DFT results

transition-state theory with Eckart tunneling on r2SCAN-D4//ωB97X-D3(BJ) run on the gas-phase silylation B(CH3)3 + Si2H6 → CH3B(CH3)SiH3 + SiH3CH3 (remark: not checked against measurements) finished: log10 of the rate constant in cm³ molecule⁻¹ s⁻¹ (100 °C, high-pressure limit) = -38.3, log10 of the rate constant in cm³ molecule⁻¹ s⁻¹ (200 °C, high-pressure limit) = -33.4, log10 of the rate constant in cm³ molecule⁻¹ s⁻¹ (300 °C, high-pressure limit) = -30.1, log10 of the rate constant in cm³ molecule⁻¹ s⁻¹ (400 °C, high-pressure limit) = -27.8
ωB97M-V//ωB97X-D3(BJ) run on F⁺ fragment ion production via e⁻ + C2F5Br → CF3CFBr + F⁺ + 2e⁻ in the gas phase, parent molecule: bromopentafluoroethane finished: thermochemical threshold energy at 0 K = 22.40 eV
B2GP-PLYP-D3(BJ)//ωB97X-D3(BJ) run on gas-phase dissociative ionization e⁻ + AlCpCl2 → AlCpCl + Cl⁺ + 2 e⁻ (remark: not checked against measurements) finished: thermochemical threshold energy at 0 K = 17.68 eV
DFT (LDA) run on monoclinic (P21/c) Hf0.5Zr0.5O2 with Sc on 6.25% of the cation sites and compensating vacancies on 1.56% of the O sites, stress-free, one quasi-random Hf15Zr15Sc2O63 cell (remark: not checked against measurements) finished: shortest edge of the pseudocubic cell = 5.074 Å, middle edge of the pseudocubic cell = 5.149 Å, longest edge of the pseudocubic cell = 5.231 Å
PBEsol ΔSCF on r2SCAN+rVV10 geometries run on F/a-Al2O3 at 7.2 F atoms nm⁻², surface O atom (bonded to O and 3 Al; 3.6 Å below the adsorbate-free surface's top heavy atom) beside reacted XeF2 (split into Xe (with no bond to the surface) and 2 × F (on Al)), 0.90 nm⁻² coverage (remark: its lab check passed, but had no case like this; one small patch, and a learned potential made the glass; the surface is metastable, as it has a lower form; other products may be lower; less sure, as electrons probably drifted into a level that the hole pulls down) finished: core-level O 1s binding energy (from the vacuum level of the adsorbate-free surface, calibrated to one measured line) = 539.26 eV, core-level O 1s binding-energy shift (relative to the substrate's own line) = 1.52 eV
B3LYP-D4/C-PCM run on transition state in the aqueous oxidation of the Ge-H bond of Ge(SiH3)3-H (a cluster model of SiGe) by H2O2, 3 further explicit waters, etchant at 1 mol/L, one-step oxidation; at this point: Ge-O forms, H-O forms, Ge-H breaks, O-O breaks and 4 H transfers finished: Ge-H distance (bond to the leaving group) = 1.676 Å, magnitude of the imaginary frequency = 846 cm-1, Ge-O distance (forming bond) = 2.949 Å, angle between the forming bond and the bond to the leaving group = 8 degrees
r2SCAN+rVV10 run on standard-density a-SiO2 network prepared by the bond-switch technique, one Ar atom, saddle-point configuration at one amorphous cell's Si7O7 ring bottleneck, nearest atom 2.33 Å from the center in the gas-free matrix, minimum penetrant–matrix distance Ar–O 2.62 Å (remark: the glass is a bond-switching model) finished: harmonic wavenumber of the guest with the glass held still (highest mode) = 230 cm-1, harmonic wavenumber of the guest with the glass held still (2nd highest mode) = 190 cm-1
r2SCAN+rVV10 run on H2S on Cl-terminated Si0.5Ge0.5(100)-(2×1), with one Cl per dimer atom, molecular adsorption, coverage 0.82 nm⁻² (remark: one random arrangement of the alloy) finished: net Bader charge on the adsorbate = 0.01 e, vacuum level shift on adsorption = 0.13 eV
PBEsol ΔSCF on r2SCAN+rVV10 geometries run on bare RuAl (110) substrate, surface Ru atom (bonded to 6 Al and 4 Ru, and to C and O of the adsorbate; 0.1 Å above the adsorbate-free surface's top heavy atom) beside reacted HCOOH (split into CHO2 (on Al and Ru) and H (on Ru)), 1.00 nm⁻² coverage (remark: its lab check passed, but had no case like this; other products may be lower) finished: core-level Ru 3d5/2 binding-energy shift (relative to the substrate's own line) = 0.07 eV
r2SCAN+rVV10 run on bare Ru(0001) surface, reaction Ru(chd)(CO)3 → Ru(chd)(CO)2* + CO* (Ru(chd)(CO)3 = tricarbonyl(1,3-cyclohexadiene)ruthenium), 1.01 nm² surface unit cell (remark: not checked against measurements) finished: reaction energy (from the separated reactants to the adsorbed products, with the surface annealed) = -4.79 eV
CCSD(T)//ωB97X-D3(BJ) run on the gas-phase dissociative electron attachment e⁻ + AlMe → Al⁻ + CH3 (remark: not checked against measurements) finished: thermochemical threshold energy at 0 K = 2.61 eV
RPBE ΔSCF on r2SCAN+rVV10 geometries run on pristine Co(0001), F atom (in F4S; bonded to S, and to Co of the surface) of reacted SF6 (split into F4S (on Co) and 2 × F (on Co)), 1.19 nm⁻² coverage (remark: its lab check passed, but had no case like this; other products may be lower) finished: core-level F 1s binding energy (from the Fermi level, calibrated to one measured line) = 684.48 eV
r2SCAN-D4/SMD//B3LYP-D4 run on Ge-O bond breaking by HCl(aq) in GeO2 modeled as a Ge(OH)F2-OGe(OH)3 cluster, associative route in 1 M pre-associated etchant with 3 extra explicit solvent waters, an alternative to the lowest-lying route located (remark: this method missed its lab check) finished: Gibbs energy barrier at 25 °C (largest rise from the reactants or any minimum reached first) = 29.8 kJ/mol
RPBE run on chlorine as an impurity at the asymmetrical 52.2° (3 -4 0)//(2 -11 10) boundary (Σ = 75) in b.c.c. molybdenum, lowest arrangement found, 1.34 solute atoms per nm² (remark: not checked against measurements; the solute changed the boundary's structure; a lower structure may exist) finished: segregation energy from its most stable site in bulk Mo (negative if bound) (mean per solute atom) = -2.66 eV
DFT (r2SCAN) run on interstitially incorporated Rh in amorphous HfO2, charge state q = +1, arithmetic mean over cells (remark: a learned potential made the glass; an electronic state is unsure) finished: Bader charge of Rh (at the transition state of migration) = 0.47 e, net spin moment (at the transition state of migration) = 0.5 μB, distance from Rh to its nearest atom (at the transition state of migration) = 1.98 Å, strain energy of the glass (at the transition state of migration) = 2.33 eV
DFT (r2SCAN) run on amorphous InGaZnO4 (cooled at 3 K/ps), O atom (bonded to 1 In, 1 Ga and 1 Zn; 3.91 Å from the defect) at an O vacancy (charge +2; the missing O was bonded to 3 In; nearest metals In at 1.9 Å, In at 2.3 Å, In at 2.3 Å, Ga at 3.0 Å and Ga at 3.5 Å) (remark: such values missed their lab check; a learned potential made the glass) finished: quadrupole coupling C_Q of ¹⁷O = -4.98 MHz, field-gradient asymmetry η = 0.87